We ran r2SCAN+rVV10 on a neutral V_Sb center in ordered Ga₀.₈Al₀.₂Sb [No. 160] (under Sb-rich growth conditions, 3a site at x = 0, y = 0, z = 0.65) (remark: ends as Ga on Sb's site beside a vacancy of Ga) and found that its E_f is 2.89 eV. When the ZnAl₄O₇ (100) surface [No. 15] (half a plane of ZnO termination above AlO₂, from the bulk band edges) is calculated with r2SCAN, the E_vac − E_CBM is 2.89 eV. When a V_O center in ordered Sr₀.₈Ca₀.₂O [No. 87] (2b (0, 0, 0.5)) is calculated with r2SCAN with HSE06 band edges (remark: further charges may be stable), the zero-phonon line energy E_ZPL for capture of an electron by the defect with charge +2 is 2.45 eV, the structural relaxation energy after a defect of charge +2 captures an electron is 0.85 eV, the avg. phonon energy (e⁻ capture at q = +2) is 45 meV, the S (Huang–Rhys, lower bound) for e⁻ capture at q = +2 is 18.8, the classical CC-diagram barrier to nonradiative electron trapping by a defect of charge +2 is 0.76 eV and the emission maximum assuming radiative electron capture by a center of charge +2 is 1.60 eV. We ran r2SCAN+rVV10 with HSE06 band edges on a Br_Se center in monoclinic indium(II) selenide [No. 12] and found that its E_CBM - E(+1/0) is 0.02 eV.